DFT results

Hf2PtS2Se4 (space group Cm), uniaxially strained by -2% along [001] / MACE-MPA-0+D3(BJ) (machine-learned potential) / strain energy per atom: 1.008 meV atom⁻¹ / uniaxial stress (tension positive): -0.698 GPa
chalcopyrite cadmium silicon arsenide (space group I-42d), uniaxially strained by +2% along [001] / PET-OMAD-S (machine-learned potential) / strain energy per atom: 1.581 meV atom⁻¹ / uniaxial stress (tension positive): 1.068 GPa
VRh3 (space group Pm-3m), +1.6% biaxial strain in (001), no Poisson relaxation / PET-MAD-S 1.6 (machine-learned potential) / strain energy per atom: 11.23 meV atom⁻¹ / mean biaxial stress (tension positive): 8.192 GPa
alpha-lithium antimonide, +3.6% biaxial strain in (0001), no Poisson relaxation / optB88-vdW / strain energy per atom: 12.57 meV atom⁻¹ / mean biaxial stress (tension positive): 2.571 GPa
ordered Sn0.45Ge0.15Si0.4 (space group C2), uniaxially strained by -1% along [001] / r2SCAN / strain energy per atom: 0.703 meV atom⁻¹ / uniaxial stress (tension positive): -0.784 GPa
TaMo7 (space group P4/mmm), -2.4% axial strain along [110] at fixed cross-section / PBEsol / strain energy per atom: 14.49 meV atom⁻¹ / uniaxial stress (tension positive): -12.45 GPa
R-phase NiTi (space group P-3), under biaxial strain of -2% in the (0001) plane / MEAM (force field) / strain energy per atom: 8.043 meV atom⁻¹ / mean biaxial stress (tension positive): -4.682 GPa
Zn7S3Se4 (space group Imm2), +1% biaxial strain in the (001) plane / MACE-MPA-0+D3(BJ) (machine-learned potential) / strain energy per atom: 0.918 meV atom⁻¹ / mean biaxial stress (tension positive): 0.680 GPa